According to DFT (PBEsol), H$_{4}$CrO$_{2}$Br$_{2}$ (C2/m, monoclinic) has a density of 2.921 g/cm³, a mean distance to the nearest neighbour of 1.381 Å, a lattice constant a of 9.217 Å, a lattice constant b of 8.421 Å, a lattice constant c of 3.984 Å and a β of the conventional cell of 114.3 °.